DFT results

r2SCAN+rVV10 run on a free-standing (100) film of 2 cation layers cut from polar orthorhombic (Pca21) Hf0.5Zr0.5O2, polar axis c, Hf and Zr in alternate planes, with 2 H2O taken up on each face per 26 Å² cell (remark: not checked against measurements; sensitive to the arrangement of H) finished: vacuum level step across the film (positive-polarization side minus negative-polarization side) = -0.17 eV
LDA on r2SCAN+rVV10 geometries run on vacuum-separated HfO₂ (011) slab containing 8 cation planes and constructed from the non-centrosymmetric orthorhombic structure (space group Pca2_1), polar axis along c, 1 H₂O adsorbed on each surface per 37 Å² cell (remark: not checked against measurements; sensitive to the arrangement of H) finished: vacuum level step across the film (positive-polarization side minus negative-polarization side) = -2.17 eV